DFT results

* Sn6S5Te (space group C2/m, no. 12): PBEsol (remark: without LO-TO splitting) maximum zone-center phonon frequency (no LO-TO splitting) 198 cm-1
* In3N2As (space group P6_3mc, no. 186): PBEsol average volume per atom 19.1 Å³/atom
* YHfN (space group P-6m2, no. 187): r2SCAN average volume per atom 17.6 Å³/atom
* In2Al3As3P2 (space group R3m, no. 160), (0001) in-plane biaxial strain of -0.5%: r2SCAN (remark: without LO-TO splitting) maximum zone-center phonon frequency (no LO-TO splitting) 452 cm-1
* dicobalt carbide (space group Pnnm, no. 58), -2.4% uniaxial deformation along [100]: HSE06 calculated VBM–CBM gap 0.00 eV
* LaCu2BiO2Te2 (space group P4mm, no. 99): MS-B86bl formation enthalpy -1.16 eV atom⁻¹
* ScZrRuZn (space group F-43m, no. 216): r2SCAN volumetric mass density 7.137 g/cm3, mean nearest-neighbour (NN) spacing 2.838 Å, unit cell dimension a 6.555 Å, average of the 8 shortest interatomic distances from the Zn site 2.838 Å
* MoBr6 (space group P-31m, no. 162), at a pressure of 3 GPa: r2SCAN+D3(BJ) lowest zone-centre optic mode frequency (negative when imaginary) 65.18 cm-1